## missing O atom near the interface of amorphous HfO2 with amorphous SiO2, a-HfO2 side of interface 1, d = 2.0 Å
TASK results
remark: one site in one model; a metastable level in HSE06; a nearby site is lower; a lower state of another sort isn't counted; the same calculation in HSE06 missed its lab check
E(+1/0) − E_V, with E_V of amorphous HfO2: 3.28 eV